DFT results

Compound & System & Theory & Remark & Result \\
\hline
amorphous In-Ga oxide (In:Ga = 1:2) & Ga atom (bonded to 5 O; 3.20 Å from the defect) at an O vacancy holding one H (charge -1; as H on metal; the missing O was bonded to 1 In and 2 Ga; nearest metals Ga at 1.6 Å, In at 1.7 Å, Ga at 2.1 Å, Ga at 3.2 Å and Ga at 3.8 Å) & HSE06 on r²SCAN geometries & such values missed their lab check; a learned potential made the glass; metals trap two of the electrons, and in HSE06 such forms are almost never as stable as charge +1 & ⁷¹Ga quadrupole coupling C_Q (eQV_zz/h) 17.0 MHz \\
H:Si(100)-2×1 with both atoms of every dimer singly terminated & reaction Si-H* + AlCl3 → Si-Cl* + AlHCl2 (ligand's swap with surface hydrogen), 1.18 nm² supercell & HSE06-D3(BJ)//r²SCAN+rVV10 & its k-points omit Γ, so the gap may be too wide & E$_{LUMO}$ of the reacted slab vs. vacuum (any gas-phase product removed) -3.61 eV \\
bottom W(110) / wurtzite Al$_{0.67}$Sc$_{0.33}$N (0001) / top Al(111) capacitor at short circuit & 8 cation planes thick, ordered alloy with zigzag chains of the rarer cation, bcc W and fcc Al strained to fit the film, abrupt single-domain model, polarized toward the top interface, planes counted from the interface that the polarization points away from & r²SCAN+rVV10 & not checked against measurements & average atoms-in-molecules (AIM) charge per cation in cation layer 1 2.18 e; average atoms-in-molecules (AIM) charge per cation in cation layer 2 2.22 e; average atoms-in-molecules (AIM) charge per cation in cation layer 3 2.23 e; average atoms-in-molecules (AIM) charge per cation in cation layer 4 2.23 e; average atoms-in-molecules (AIM) charge per cation in cation layer 5 2.23 e; average atoms-in-molecules (AIM) charge per cation in cation layer 6 2.22 e \\
amorphous In-Ga-Zn oxide (In:Ga:Zn = 1:4:1) & Zn atom (bonded to 4 O; 3.84 Å from the defect) at an O vacancy with one H 2.0 Å away (charge -1; as H on metal; the missing O was bonded to 1 In and 2 Ga; the metals nearest to the vacant site are Ga at 1.5 Å, In at 1.6 Å, Ga at 2.3 Å, Ga at 3.3 Å and Zn at 3.6 Å) & r2SCAN & not checked against measurements; a learned potential made the glass; metals trap two of the electrons, and in HSE06 such forms are almost never as stable as charge +1; without the cell's charged background, about 0.2 eV higher per unit of positive charge; with the core hole its sign may differ & initial-state Zn 1s binding energy relative to the average for zinc in the defect-free film 0.08 eV; initial-state Zn 1s core-level shift (CLS) from the same atom's binding energy in the pristine structure -0.07 eV \\